Computed values

InGeAsS (P3m1), temp. 600 K by r2SCAN+rVV10 => median speed of heat-carrying phonons along the lowest-κ direction 0.89 km/s, median phonon scattering time for heat-carrying modes in the direction of poorest heat conduction 37 ps
CdCl2-type MnCl2, temp. 300 K by r2SCAN+U+rVV10 => median heat-carrier speed in the most thermally conductive direction 2.2 km/s, median lifetime of heat-carrying phonons along the direction of highest thermal conductivity 4.6 ps
CrPSe2S2 (C2/m), at 600 K by r2SCAN+rVV10 => median speed of heat-carrying phonons along the lowest-κ direction 1.3 km/s, median phonon scattering time for heat-carrying modes in the direction of poorest heat conduction 23 ps
GeP (R-3m), temp. 600 K by r2SCAN+rVV10 => median heat-carrier speed in the most thermally conductive direction 2.4 km/s, median lifetime of heat-carrying phonons along the direction of highest thermal conductivity 22 ps